Calculated properties

When a Ge_As center in GaLa6As [P4/mmm] (site fraction 1/4) is calculated with optB88-vdW, the DOS near EF (about ±0.4 eV) is 1.177 states/eV per atom.

We ran PBEsol on MoWCSi [P3m1] and found that its DOS near EF (about ±0.4 eV) is 0.448 states/eV per atom.

When Pd6InPb [P4/mmm] is calculated with r2SCAN (remark: doubtful), the DOS near EF (about ±0.4 eV) is 0.498 states/eV per atom.

When NiAsP [Pca21] is calculated with LDA, the DOS near EF (about ±0.4 eV) is 0.236 states/eV per atom.